With hybrid DFT (HSE06), we obtain for oxygen-vacancy–nitrogen complex near the interface of an amorphous HfO2 film on amorphous In2O3 (within non-crystalline In2O3, 1.3 Å from interface no. 1) (remark: one site in one model; this method missed its lab check) an isotropic 14N hyperfine parameter at the most spin-polarized atom in charge state 0 of 29.1 MHz.
Calculations on oxygen-vacancy–nitrogen complex near the interface of an amorphous Al2O3 film on amorphous InGaZnO4 (within non-crystalline Al2O3, 2.0 Å from interface no. 1) with hybrid DFT (HSE06) (remark: one site in one model; this method missed its lab check) yield an isotropic 14N hyperfine parameter at the most spin-polarized atom in charge state +2 of 28.3 MHz.